Calculated properties

DD-PBE0 on HSE06 geometries run on α-GaN, In_Ga–v_Ga center, charge -2, spin 1/2, about Cs symmetry, nucleus: Ga with 4 N at 1.93 to 1.96 Å, 3.02 Å from the atom with the most spin finished: ⁶⁹Ga nuclear quadrupole coupling eQV_zz/h = -5.04 MHz, integrated spin magnetization in the atom's Voronoi volume = -0.002 electrons
r²SCAN run on bixbyite In2O3, Si_In–Ti_In center, charge +2, on the In site with 6 O at 2.13 to 2.23 Å finished: net Bader charge of one oxygen atom located 4.2 Å from the centre of the defect = -1.26 e, net Bader charge of one indium atom located 4.2 Å from the centre of the defect = 1.92 e, net Bader charge of one indium atom located 4.5 Å from the centre of the defect = 1.94 e, net Bader charge of one indium atom located 5.1 Å from the centre of the defect = 1.94 e
ωB97M-V/SMD//B3LYP-D4 run on aqueous reaction Si(NH2)(OH)2-NHSiH3 + H3PO4 + H3O⁺ (Si–N cleavage, silicon nitride cluster model), 3 further explicit waters, etchant at 1 mol/L, its parts already together, associative path (remark: this method missed its lab check) finished: E_elec(RC) rel. to isolated reactants = -103.5 kJ/mol, electronic energy of the first transition state (Si-O bond formation) relative to the separated reactants = -91.2 kJ/mol, electronic energy of intermediate 1 (adduct) referenced to the infinitely separated reactants = -125.5 kJ/mol, electronic energy of the second saddle point (H transfer) relative to the separated-reactant asymptote = -101.5 kJ/mol, ΔEel(separated reactants → adduct IM2) = -146.1 kJ/mol, electronic energy of the third saddle point (Si-N breaking) relative to the separated-reactant limit = -111.6 kJ/mol
HSE06 run on HfO2 on (001)-oriented Ge, O atom (bonded to 2 Hf at 1.95 to 2.01 Å with an angle of 166°; 3.6 Å from the defect's centre; 2.5 Å into the amorphous HfO2 from the interface) at a Ge dangling bond (backed by two Ge and one O) with added Cl (charge 0; 0.1 Å into the amorphous HfO2 from the interface) in a stack (remark: one small model of the interface) finished: q_IAO(O) in the ground state = -0.80 e